Calculated properties

According to HSE12, VBiO<sub>3</sub>(100) surface [Pnma] (5.6 Å film) (remark: doubtful: this k-mesh is coarse for a metal) has an electron affinity of 2.98 eV.
At the GGA-PBEsol level, InGaBP<sub>3</sub>(010) surface [Cm] (7.3 Å film) shows an electron affinity of 4.57 eV.